Q: What does G₀W₀@r2SCAN give for inverse spinel MgIn2S4 (No. 74) (gap: G0W0, wavelength: 450, thickness: 500)?
A: The one-shot GW gap Eg to which the spectrum is adjusted is 2.35 eV.

Task: estimate the DFT-HSE06 result for KBi2CdO6 (P-1).
Answer: calculated direct band gap 1.98 eV

Task: estimate the r2SCAN+D4 result for (C2H4O2)2(Cl2) (No. 2).
Answer: calculated Eg 3.70 eV

Q: What does r2SCAN+rVV10 give for As2 Sc2 Se2 Zr1 (No. 166)?
A: The net magnetic moment μ is 0.00 Bohr magnetons per atom.